Calculated properties

MoRhCoCu (F-43m) / DFT (r2SCAN) (remark: not the ground state) / crystallographic density D_x 10.20 g/cc / nearest-neighbor distance averaged over all atoms 2.570 Å / cell length a 5.936 Å / average distance from the Mo site to its 8 nearest neighbors 2.570 Å
Au2Ge (Fm-3m), cell parameters taken from Au2Si / WC / density of electronic states g(E) within roughly 0.2 eV on either side of the Fermi level 0.373 states/eV per atom / mean carrier speed at the Fermi energy 10.91 10⁵ m/s
CdGa4As4Se (Cm) / DFT (r2SCAN) / CBM effective mass 0.05 m₀
PdSe2 (Pa-3) / optB88-vdW (remark: doubtful: it includes the strain energy of another functional's geometry) / energy relative to the 1T phase 27.79 meV atom⁻¹
MoIrNi (P21/m) / DFT (r2SCAN) / density of electronic states g(E) within roughly 0.2 eV on either side of the Fermi level 0.735 states/eV per atom
In2Al3N4Sb (Imm2) / DFT (PBEsol) / density of electronic states g(E) within roughly 0.2 eV on either side of the Fermi level 0.145 states/eV per atom
Fe5PtNi6 (Immm) / WC / net spin moment 1.5 Bohr magnetons per atom
YAgSSe (P21), at 6 GPa / optB88-vdW / CBM effective mass 0.51 m₀
Mn2Ir3Ge (P-3m1), under 6 GPa / PBEsol+DMFT / largest lasting magnetic moment of any d shell in the paramagnetic regime 3.682 μB / instantaneous d-shell moment (maximum over sites) 3.821 μB
BaZrPI (R3m) / MS0 / cell volume per atom 30 Å3/atom
Ca2In (P-62m) / r2SCAN+SOC (remark: doubtful) / density of electronic states g(E) within roughly 0.2 eV on either side of the Fermi level 0.488 states/eV per atom
V5MnFe4 (P4/mmm) / DFT (r2SCAN) (remark: doubtful) / lowest zone-center optical phonon frequency (negative if imaginary) 84.20 1/cm